Task: estimate the HSE06 on r2SCAN+rVV10 geometries result for a free-standing (100) film of 6 cation layers cut from monoclinic (P21/c) HfO2 (with 1 × (O replaced by 2 Cl) on each face per 27 Å² cell) (remark: not checked against measurements; the k-mesh can miss a band edge).
Answer: electron affinity from the bulk CBM, averaged over both surfaces 3.71 eV

Task: estimate the one-shot HSE06 on r2SCAN+rVV10 orbitals and geometries result for a substrate-free Hf<sub>0.5</sub>Zr<sub>0.5</sub>O<sub>2</sub> film with a thickness of 4 cation layers, cut parallel to the (001) plane of the polar Pca21 crystal (P ∥ c, alternating Hf/Zr planes, 2 H<sub>2</sub>O(ads) per face and 1 H⁺ moved (P+ face → P− face) per 26 Å²) (remark: not checked against measurements; sensitive to the arrangement of H; the k-mesh can miss a band edge).
Answer: depth of the bulk conduction band minimum below the vacuum level of the positive polar face 1.00 eV and bulk-based EA of the negatively polarized surface 0.58 eV

Task: estimate the r2SCAN+rVV10 result for a free-standing (101) film of 12 cation layers cut from polar orthorhombic (Pca21) ZrO2 (polar axis c, with 1 × (F⁻ added on the positive face and O replaced by F on the negative face) per 37 Å² cell) (remark: not checked against measurements; the k-mesh can miss a band edge).
Answer: depth of the bulk conduction band minimum below the vacuum level of the positive polar face 2.46 eV and bulk-based EA of the negatively polarized surface 2.99 eV